Simulation summary

Crystal; Symmetry; System; Method; Remark; Result
hexagonal TiS; #187; -; vdW-DF-cx; -; "elastic constant C13 97.78 GPa; elastic constant C33 346.8 GPa; elastic constant C44 153.8 GPa; Poisson's ratio (Hill average) 0.214; longitudinal speed of sound in a polycrystal 8.069 km/s; transverse speed of sound in a polycrystal 4.869 km/s"
rhombohedral Al4Au3AgO8; #166; -; DFT (PBEsol); -; "elastic constant C13 94.98 GPa; elastic constant C33 503.9 GPa; elastic constant C44 33.17 GPa; Poisson's ratio (Hill average) 0.322; longitudinal speed of sound in a polycrystal 5.696 km/s; transverse speed of sound in a polycrystal 2.920 km/s"
tetragonal ZnCoTa2; #123; -; DFT (PBEsol); -; "elastic constant C13 151.5 GPa; elastic constant C33 262.6 GPa; elastic constant C44 119.7 GPa; Poisson's ratio (Hill average) 0.320; longitudinal speed of sound in a polycrystal 4.675 km/s; transverse speed of sound in a polycrystal 2.405 km/s"
MnAl6Pb2; P-62m; -; DFT (PBEsol); -; "elastic constant C13 42.32 GPa; elastic constant C33 98.25 GPa; elastic constant C44 30.19 GPa; largest spin moment on one atom 0.651 μB; Poisson's ratio (Hill average) 0.340; longitudinal speed of sound in a polycrystal 3.957 km/s"
LaTlS2; R-3m; -; optB88-vdW; -; "elastic constant C13 30.50 GPa; elastic constant C33 63.49 GPa; elastic constant C44 24.83 GPa; Poisson's ratio (Hill average) 0.279; longitudinal speed of sound in a polycrystal 3.626 km/s; transverse speed of sound in a polycrystal 2.009 km/s"
trigonal AlInSbAs; #156; -; r2SCAN meta-GGA; -; "elastic constant C13 27.38 GPa; elastic constant C33 119.8 GPa; elastic constant C44 23.80 GPa; Poisson's ratio (Hill average) 0.275; Vickers hardness (empirical estimate) 4.509 GPa; longitudinal speed of sound in a polycrystal 4.447 km/s"
tetragonal CoCa2O3Br; #129; -; r2SCAN+D3(BJ); -; "elastic constant C13 25.85 GPa; elastic constant C33 50.29 GPa; elastic constant C44 26.73 GPa; Poisson's ratio (Hill average) 0.213"
rhombohedral InSc2S; #166; -; HSE06 hybrid DFT; -; "elastic constant C13 62.80 GPa; elastic constant C33 143.1 GPa; elastic constant C44 61.16 GPa; Poisson's ratio (Hill average) 0.251; longitudinal speed of sound in a polycrystal 5.583 km/s; transverse speed of sound in a polycrystal 3.220 km/s"
Rh2Au; P-3m1; -; r2SCAN meta-GGA; doubtful; elastic constant C13 146.1 GPa
trigonal Al4AgCo3; #156; on the lattice of Co3CuAl4; r2SCAN+rVV10; -; "elastic constant C13 104.5 GPa; elastic constant C33 266.8 GPa; elastic constant C44 55.93 GPa; largest spin moment on one atom 1.801 μB; Poisson's ratio (Hill average) 0.341"
SrNiTeO6; P312; -; DFT (PBEsol); -; "elastic constant C13 61.92 GPa; elastic constant C33 128.7 GPa; elastic constant C44 43.83 GPa; Poisson's ratio (Hill average) 0.297; longitudinal speed of sound in a polycrystal 5.810 km/s; transverse speed of sound in a polycrystal 3.123 km/s"
rhombohedral AlZnPSe; #160; -; r2SCAN meta-GGA; -; "elastic constant C13 41.24 GPa; elastic constant C33 151.6 GPa; elastic constant C44 35.68 GPa; Poisson's ratio (Hill average) 0.276; longitudinal speed of sound in a polycrystal 5.812 km/s; transverse speed of sound in a polycrystal 3.235 km/s"